We ran r²SCAN with half a core hole on an O atom (neighbours Ga at 1.84 Å (which has 4 O), Ga at 1.96 Å (5 O), In at 2.11 Å (5 O); 2.43 Å from the defect) at an O vacancy (charge +2; the missing O was bonded to 1 In, 1 Ga and 1 Zn; nearest metals In at 2.5 Å, Zn at 2.7 Å, Ga at 2.8 Å, Zn at 3.0 Å and In at 3.1 Å) in low-density amorphous InGaZnO4 (5.24 g/cm³) (remark: such values missed their lab check; a learned potential made the glass) and found that its shift of the onset of the O K-edge absorption (relative to the same atom without the defect) is -0.25 eV and its shift of the centroid of the O K-edge absorption (relative to the same atom without the defect) is -0.21 eV. When a step running parallel to [011] on Al-terminated (100) terraces of NiAl [Pm-3m] (unreconstructed, one layer high, from the vicinal (3 -1 1) surface with terraces 6.1 Å wide, third lowest-energy edge termination in PBEsol at midway chemical potentials, whose least coordinated atom is Al with 4 neighbours, with 1 more Al atom per period than the crystal and its terraces would have) is calculated with LDA on rescaled PBEsol geometries (remark: such dipoles came out smaller than the few measured ones), the step dipole moment per period (positive if it lowers the work function) is -0.255 D. When the ligand transfer F* + SiCl4 → Cl* + SiFCl3, which hands Cl to a top Hf atom (originally bonded to 5 F and 3 O; already with 2 Cl in place of as many F; already 2.8 Å from its original site) on fluorinated (-111)-oriented slab of monoclinic HfO2 with 18.3 × 10¹⁴ fluorine atoms per cm² (1.31 nm^2 surface supercell) is calculated with HSE06-D3(BJ)//r²SCAN+rVV10 (remark: r2SCAN+rVV10 missed its lab check on barriers; a higher saddle may lie on the way; the barrier may be largely the molecule's release from another site; the starting surface has a lower form; the surface is metastable, as it has a lower form), the activation barrier (from the adsorbed state) is 1.09 eV, the transition-state energy (relative to the separated reactants) is 0.44 eV, the reverse barrier (from the adsorbed products) is 1.46 eV and the overall barrier (largest rise from any state to a later one, desorption included) is 1.09 eV. When an O atom (neighbours Ga at 1.95 Å (which has 5 O), In at 2.05 Å (5 O), In at 2.15 Å (6 O), In at 2.35 Å (4 O); 2.9 Å from the defect) at an O vacancy (charge 0; the missing O was bonded to 3 In and 1 Zn; nearest metals Zn at 1.6 Å, In at 1.9 Å, In at 2.5 Å, In at 2.9 Å and In at 3.1 Å) in amorphous In-Ga-Zn oxide (In:Ga:Zn = 3:1:2) (1 eV broadening, energy scale calibrated to ZnO's measured peak) is calculated with LAK with a full core hole on r²SCAN geometries (remark: not checked against measurements; a learned potential made the glass; it may ionize in a larger cell), the peak cross-section of the O K-edge absorption (1st of 4 peaks) is 0.81 Mb, the peak cross-section of the O K-edge absorption (2nd of 4 peaks) is 0.81 Mb, the peak cross-section of the O K-edge absorption (3rd of 4 peaks) is 0.69 Mb and the peak cross-section of the O K-edge absorption (4th of 4 peaks) is 0.40 Mb. We ran DFT-r2SCAN on interstitial H in amorphous In-Ga oxide (In:Ga = 3:1) (charge -1, with H bonded to Ga at 1.54 Å, and 2.46 Å from the nearest O) (remark: a learned potential made the glass; this method's wavenumbers just missed their lab check) and found that its highest harmonic wavenumber of H is 2047 cm-1 and its Bader charge of H is -0.37 e. When AlMe3 adsorbed on bare TaC(100) (coverage 0.78 per nm², intact) is calculated with r²SCAN+rVV10, the net Bader charge on the adsorbate is 0.10 e and the work function change on adsorption is -0.06 eV. We ran ωB97X-D3(BJ) on gaseous InBr2I⁻ (doublet, anion of: dibromoiodoindium) and found that its In-Br distance (center to ligand) is 2.569 Å, its In-I distance is 2.745 Å, its Br-In-Br angle is 107 degrees and its Br-In-I angle is 108 degrees. We ran ωB97M-V//ωB97X-D3(BJ) on the gas-phase dissociation Si(OMe)3(OCH2CF3)⁺ → Si(OMe)3 + OCH2CF3⁺ (rearranged) (remark: not checked against measurements) and found that its dissociation energy at 0 K is 3.52 eV. We ran ωB97M-V//ωB97X-D3(BJ) on the gas-phase dissociative ionization e⁻ + Rh(CO)(NO) → Rh(CO) + NO⁺ + 2 e⁻ (remark: not checked against measurements; unsure, as CCSD(T) disagrees) and found that its thermochemical threshold energy at 0 K is 11.11 eV. When the reaction cyclo[CH(SiI)CHCHCHCH]* → (Cp)* + SiI* on Si-terminated MnP-type RhSi(011) (axes b < a < c) is calculated with optB88-vdW//rev-vdW-DF2 (remark: not checked against measurements), the reaction energy (each species adsorbed separately) is 0.58 eV. We ran RPBE ΔSCF on r²SCAN+rVV10 geometries on a surface Ru atom (bonded to 6 Al and 4 Ru, and to F of the adsorbate; level with the adsorbate-free surface's top heavy atom) beside intact adsorbed TiF4 on bare, unpassivated (110) RuAl (surface coverage 1.00 nm⁻²) (remark: its lab check passed, but had no case like this) and found that its core-level Ru 3d5/2 binding-energy shift (relative to the substrate's own line) is 0.02 eV. When polar o-Hf0.5Zr0.5O2 co-doped on the cation sublattice with Al (12.5%) and Nb (12.5%) (fully relaxed, single Hf12Zr12Al4Nb4O64 SQS) is calculated with DFT-r2SCAN (remark: not checked against measurements), the lattice constant a is 5.341 Å, the lattice constant b is 4.965 Å and the lattice constant c is 5.046 Å.